DFT results

crystal; space group; system; method; remark; result
amorphous Al2O3 with 7.2 OH per nm²; -; FC6H4NH2 adsorbed, 1.11 nm² cell, gas at 10 Pa; transition-state theory on HSE06-D3(BJ)//r2SCAN+rVV10; "not checked against measurements; one patch of a glass that a learned potential made; the slab has a lower form"; log10 of the equilibrium fractional coverage by the intact molecule at 250 °C, ignoring reactions -1.0
reaction Ru(C2H5)Cp(CO)2* → Ru(cyclo[CCHCHCHCH])(C2H5)(CO)2* + H* on Ru(10-11); -; -; harmonic transition-state theory on r2SCAN+rVV10//rev-vdW-DF2; the same calculation in rev-vdW-DF2 missed its lab check on barriers; "log10(k_f/s⁻¹) at 200 °C 12.2; log10(k_f/s⁻¹) at 300 °C 12.3; log10(k_f/s⁻¹) at 400 °C 12.4; log10 of the reaction probability per gas-surface collision at 300 °C 0.0"
a free-standing (001) film of 6 cation layers cut from monoclinic (P21/c) HfO2; -; with 2 HF taken up on each face per 26 Å² cell; r2SCAN+rVV10; "not checked against measurements; sensitive to the arrangement of H; the k-mesh can miss a band edge"; "ionisation energy on the higher-vacuum-level side 8.00 eV; ionization energy of the surface with the lower vacuum level 7.42 eV; electron affinity χ on the side with the higher vacuum level 3.34 eV; electron affinity (EA) on the lower-vacuum-level side 2.76 eV; calculated band gap E_g (counting any surface states) 4.66 eV"
Ga in place of one Co atom 0.1 Å below the Co/Si-terminated CoSi(100) surface; -; -; rev-vdW-DF2; this method missed its lab check on pure metals; energy change on moving the impurity to this site from an equivalent site 4.3 Å below the surface -2.20 eV
amorphous In-Ga-O with In:Ga = 1:5; -; Ga atom (bonded to 4 O at 1.84 to 1.90 Å), non-defective cell, melt-quench realization 2; LAK on r2SCAN geometries; "such values missed their lab check; a learned potential made the glass"; ⁷¹Ga quadrupole coupling constant (C_Q) 14.7 MHz
low-density a-InGaZnO4 (ρ = 4.75 g/cm³); -; "In atom (with a share of the trapped electrons; neighbours O at 2.02, 2.20 and 2.24 Å; nearest metal In at 2.77 Å; 2.14 Å from the defect) at an O vacancy holding one H (charge -1; as H on metal; the missing O was bonded to 2 In and 1 Zn; nearest metals In at 2.1 Å, In at 2.1 Å, Zn at 2.2 Å, Zn at 2.7 Å and Zn at 3.6 Å)"; r²SCAN; "a learned potential made the glass; metals trap two of the electrons, and in HSE06 such forms are almost never as stable as charge +1"; change in s-orbital occupation in the atomic sphere relative to the same atom in the defect-free structure 0.16
gas-phase reaction Ir(EtCp)(cod) + HF → IrF(cod) + EtCpH; -; cod: 1,5-cyclooctadiene; ωB97M(2)//PBE0-D3(BJ); not checked against measurements; ΔH_rxn at 298 K 216.8 kJ/mol
amorphous indium gallium zinc oxide with an atomic ratio of In:Ga:Zn = 10:1:1; -; "In atom (bonded to 5 O and 1 H; to 5 O without the defect; 1.97 Å from the defect) at interstitial H (charge -1; as H on metal; nearest metals Zn at 1.8 Å, In at 2.0 Å, In at 2.1 Å, Zn at 3.2 Å and In at 3.3 Å)"; LAK on r2SCAN geometries; "such values missed their lab check, which had only other elements; a learned potential made the glass; usually not the lowest form at this charge"; ¹¹⁵In NMR quadrupolar coupling parameter C_Q 221 MHz
beta-Si3N4; P63/m; Zn on Si's site, in its lowest form at each charge; HSE; not checked against measurements; "trace of the relaxation volume tensor for q = -2, E_F at the VBM 9.4 Å³; relaxation volume of the defect with charge -2, electron chemical potential at the CBM 5.0 Å³; biaxial strain coefficient of the formation energy ((001) plane, tensile strain positive) in charge state -2, Fermi energy at the valence-band maximum -207 meV/%; dE_f/dε for uniaxial stress ∥ [100] (ε > 0 in tension, q = -2, E_F = E_VBM, min. over orientations) -87 meV/%; max. dE_f/dε over orientations (uniaxial stress ∥ [100], tensile ε > 0, q = -2, E_F = E_VBM) -22 meV/%"
amorphous Ga2O3; -; Ga atom (bonded to 4 O at 1.83 to 1.87 Å) (the 2nd highest in coupling of 3 such), defect-free, quenched sample 1; r²SCAN; "such values missed their lab check; a learned potential made the glass"; "⁷¹Ga quadrupole coupling constant (C_Q) -13.7 MHz; quadrupolar asymmetry 0.61"
C; Fd-3m; Re on C's site, in its lowest form at each charge; r²SCAN; -; "lowest principal value of the force dipole tensor at defect charge q = 0 (positive when it dilates the crystal) 39.4 eV; second-largest principal component of the elastic dipole tensor for charge state 0 (positive if the defect expands the lattice) 39.4 eV; largest principal value of the elastic dipole tensor in charge state 0 (positive for lattice expansion) 46.0 eV"
product complex of the gas-phase silylation Ta((CH3)3CN)(N(CH3)2)3 + SiH4 → Ta((CH3)3CN)(N(CH3)2)2(SiH3) + HN(CH3)2; -; in the singlet electronic state; PBE0-D3(BJ)//ωB97X-D3(BJ); not checked against measurements; H_rel (298 K, separated reactants as zero) 4.1 kJ/mol
clean W(110) surface; -; "reaction Ru(EtCp)2 → C14H17Ru* + H* (by C-H scission; Ru(EtCp)2 = bis(ethylcyclopentadienyl)ruthenium) at a full inhibitor layer of acetylacetone (enol) (bound by Hacac → C5H7O2* + ½ H2; 2.7 per nm²), less one molecule per cell,, A = 1.48 nm², P = 10 Pa"; transition-state theory on optB88-vdW//r2SCAN+rVV10; "not checked against measurements; a spectator ligand has slipped on or left its metal; with estimated vibrations"; "Arrhenius activation energy referenced to the adsorbed state at 250 °C 0.59 eV; lg(k/s⁻¹) for the reaction starting from the adsorbed state, 250 °C 7.4; common logarithm of the rate coefficient for the reverse process (per second) at 250 °C 5.1; decadic logarithm of the reaction probability per incident molecule at 250 °C 0.0"
4H-SiC; -; P-on-C substitution, polytype 4H, cubic (k) C lattice site, charge state q = +1; r2SCAN + T-matrix; "not checked against measurements; the defect's scattering is probably a little low; a weak resonance can come from the cell's size"; phonon frequency at the scattering resonance 7.4 THz
amorphous indium gallium zinc oxide with an atomic ratio of In:Ga:Zn = 5:1:6; -; "Zn atom (bonded to 4 O and 1 H; to 5 O without the defect; 1.77 Å from the defect) at interstitial H (charge -1; as H on metal; nearest metals Zn at 1.7 Å, Zn at 1.8 Å, In at 2.6 Å, In at 2.9 Å and Ga at 3.0 Å)"; r²SCAN; "not checked against measurements; a learned potential made the glass; usually not the lowest form at this charge; without the cell's charged background, about 0.2 eV higher per unit of positive charge; with the core hole its sign may differ"; "initial-state contribution to the Zn 1s binding energy shift from the average over Zn atoms in the defect-free film 0.29 eV; initial-state Zn 1s core-level binding energy shift relative to the same atom in the defect-free structure 0.24 eV"
IrAl; Pm-3m; unsupported nanowire of diameter 0.57 nm with its axis along [110], made, modeled as a periodic Al4Ir4 cell of 8 atoms; RPBE on rescaled r2SCAN geometries; -; broadened density of states at the Fermi level (E_F in the band gap) 0.0964 states/(eV atom)
interstitial H near the interface of amorphous Hf0.5Zr0.5O2 on amorphous SiO2; -; 1.3 Å into the amorphous SiO2 from interface 1, bonded to 1 O at charge +1, bonded to 1 Si at charge -1; HSE; "one site in one model; its depth differs with its charge"; "integrated spin density in charge state -1 0.00 μ_B; d_min of the H atom (bond to Si, q = -1) 1.434 Å; intrinsic atomic orbital charge, H atom, q = -1 -0.15 e"
reaction SiH3CH3* → CH3* + SiH3* on Si-terminated IrSi(011) (axes b < a < c) precovered with 3.2 (Cp) per nm²; -; 1.57 nm² surface supercell; rev-vdW-DF2; "this method missed its lab check on clean surfaces' barriers; only an estimate, as no saddle converged; the clean surface's cell may differ in width; it binds differently on the clean surface"; transition-state energy relative to that on the clean surface, both referenced to the gas phase 0.47 eV
clean Mo(110) surface; -; "reaction [C4H9O3P]H* + Hf(NMe2)4 → [C4H9O3P]Hf(NMe2)3* + HNMe2 (Hf(NMe2)4 = tetrakis(dimethylamido)hafnium) at a full inhibitor layer of butylphosphonic acid (bound by BuPO3H2 → PC4H10O3* + ½ H2; 5.9 per nm²), A = 1.54 nm², P = 10 Pa"; transition-state theory on rev-vdW-DF2//r2SCAN+rVV10; "not checked against measurements; from a constrained structure, not a true saddle; with estimated vibrations"; "Arrhenius activation energy referenced to the adsorbed state at 250 °C 5.60 eV; lg(k/s⁻¹) for the reaction starting from the adsorbed state, 250 °C -44.9; decadic logarithm of the reaction probability per incident molecule at 250 °C -60.4"
La_Ta substitutional defect in amorphous TaN; -; averaged over the different sites; PBEsol on r2SCAN geometries; "not checked against measurements; a learned potential made the glass"; E_sub (vs. bulk La and bulk Ta) 1.05 eV
coincidence interface of NiAl(110) with Ta-terminated WC-type TaN(0001); -; domain-matched at 13:20 surface unit cells, 16.1° twist, TaN carrying strains of 1.5% and -0.6%; RPBE; "not checked against measurements; an idealized interface"; W_sep for cleavage within the NiAl, interfacial NiAl layer left on the interface 2.52 J m⁻²
single Rh atom on freestanding pristine monolayer GaS; -; -; HSE06+rVV10 on r2SCAN+rVV10 geometries; "not checked against measurements; may not be converged"; energy barrier for passing through the monolayer from its lowest-energy site 2.72 eV
NiAl; Pm-3m; (6 -1 1) surface plane, unreconstructed, vicinal to Al-ended (100), third lowest-energy edge termination in PBEsol at midway chemical potentials, whose least coordinated atom is Al with 4 neighbours, with 1 more Al atom per period than the crystal and its terraces would have; r2SCAN+rVV10 on rescaled PBEsol geometries; "not checked against measurements; run without spin, though a magnetic state lies lower"; surface energy σ (chemical potentials midway between the pure elements' limits) 2.72 J m⁻²
Y3Cu4Ge4; Immm; r2SCAN-relaxed structure, a < b < c; GGA-PBEsol; -; "ρλ along the a axis at constant λ 22.1 ×10⁻¹⁶ Ω m²; ρλ along the b axis at constant λ 31.6 ×10⁻¹⁶ Ω m²; c-axis ρ₀λ figure of merit in the constant-mean-free-path approximation 45.8 ×10⁻¹⁶ Ω m²; ρλ product (constant mean free path, from the direction-averaged conductivity) 30.4 ×10⁻¹⁶ Ω m²"